InGaZnO₄ in the amorphous phase, O atom (bonded to 1 In, 1 Ga and 1 Zn; 3.62 Å from the defect) at an O vacancy (charge +2; the missing O was bonded to 2 In and 1 Ga; nearest metals In at 2.3 Å, Ga at 2.9 Å, In at 3.0 Å, Ga at 3.7 Å and Ga at 3.8 Å)
functional: DFT (r2SCAN)
remark: such values missed their lab check; a learned potential made the glass
¹⁷O quadrupolar coupling constant C_Q: 5.84 MHz
η (EFG): 0.69